Al2TeSe, sheet | r2SCAN meta-GGA | calculated band gap: 2.0 eV
AlIn2Ga3As6 in P31m, (10-10) surface plane, 12.3 Å thick film | HSE06@PBE | calculated band gap: 1.6 eV